First-principles data

C diffusion along the coincidence-site-lattice interface between Ir(111) and Ta-terminated WC-structured TaN(0001), matched at 16:13 surface cells, rotated by 13.9°, TaN strained by 2.7% and 2.7% / DFT-r2SCAN (remark: this method missed its lab check; an idealized interface) / [$\bar{1}$01] diffusion activation energy, migration plus any defect formation 2.75 eV / [1$\bar{2}$1] diffusion activation energy, migration plus any defect formation 2.75 eV / activation energy in the easiest direction minus the bulk value 1.20 eV / Q$_{gb}$,min − Q$_{bulk}$ + E$_{seg}$ -1.01 eV
Ta migration along the Σ9 (221)[1$\bar{1}$0] symmetrical tilt grain boundary in fcc Rh / DFT-PBEsol (remark: the same calculation in r2SCAN missed its lab check) / [1$\bar{1}$0] diffusion activation energy, migration plus any defect formation 2.73 eV / [11$\bar{4}$] diffusion activation energy, migration plus any defect formation 2.87 eV / activation energy in the easiest direction minus the bulk value -1.32 eV / Q$_{gb}$,min − Q$_{bulk}$ + E$_{seg}$ -1.54 eV
Ge diffusion along the coincidence-site-lattice interface between Cu(111) and Ta-terminated WC-structured TaN(0001), matched at 4:3 surface cells, rotated by 30°, TaN strained by -0.6% and -0.6% / DFT-PBEsol (remark: the same calculation in r2SCAN missed its lab check; an idealized interface) / [$\bar{1}$01] diffusion activation energy, migration plus any defect formation 1.05 eV / [1$\bar{2}$1] diffusion activation energy, migration plus any defect formation 1.05 eV
diffusion of Pd along the Ir(111)–α-quartz SiO$_2$(0001) coincidence boundary, SiO$_2$ being O-terminated, matched at 13:4 surface cells, rotated by 13.9°, SiO2 strained by -0.4% and -0.4% / DFT-r2SCAN (remark: this method missed its lab check; an idealized interface) / [$\bar{1}$01] diffusion activation energy, migration plus any defect formation 2.07 eV / [1$\bar{2}$1] diffusion activation energy, migration plus any defect formation 2.07 eV / activation energy in the easiest direction minus the bulk value -2.09 eV / Q$_{gb}$,min − Q$_{bulk}$ + E$_{seg}$ -3.01 eV
Ag diffusion in fcc Cu along the Σ3 (111) symmetric tilt grain boundary with tilt axis [1$\bar{1}$0] / DFT-PBEsol (remark: the same calculation in r2SCAN missed its lab check) / [1$\bar{1}$0] diffusion activation energy, migration plus any defect formation 1.90 eV / [11$\bar{2}$] diffusion activation energy, migration plus any defect formation 1.90 eV / activation energy in the easiest direction minus the bulk value -0.02 eV / Q$_{gb}$,min − Q$_{bulk}$ + E$_{seg}$ -0.02 eV
S diffusion along the coincidence interface of Ru(0001) with Si-terminated 3C-SiC(111), matched at 4:3 surface cells, rotated by 30°, SiC strained by 1.4% and 1.4% / RPBE (remark: the same calculation in r2SCAN missed its lab check; an idealized interface) / [2$\bar{1}$$\bar{1}$0] diffusion activation energy, migration plus any defect formation 1.96 eV / [01$\bar{1}$0] diffusion activation energy, migration plus any defect formation 1.96 eV / activation energy in the easiest direction minus the bulk value -0.80 eV / Q$_{gb}$,min − Q$_{bulk}$ + E$_{seg}$ -2.06 eV
Hf diffusion along the coincidence interface of Cu(111) with N-terminated TiN(111), matched at 4:3 surface cells, rotated by 30°, TiN strained by -2.4% and -2.4% / RPBE (remark: the same calculation in r2SCAN missed its lab check; an idealized interface) / [$\bar{1}$01] diffusion activation energy, migration plus any defect formation 3.58 eV / [1$\bar{2}$1] diffusion activation energy, migration plus any defect formation 3.58 eV
Cl diffusion along the coincidence interface of Cu(111) with Ta-terminated trigonal Ta2N(0001), matched at 13:9 surface cells, rotated by 13.9°, Ta2N strained by -1.2% and -1.2% / RPBE (remark: the same calculation in r2SCAN missed its lab check; an idealized interface) / [$\bar{1}$01] diffusion activation energy, migration plus any defect formation 1.44 eV / [1$\bar{2}$1] diffusion activation energy, migration plus any defect formation 1.44 eV / activation energy in the easiest direction minus the bulk value 0.19 eV / Q$_{gb}$,min − Q$_{bulk}$ + E$_{seg}$ -0.66 eV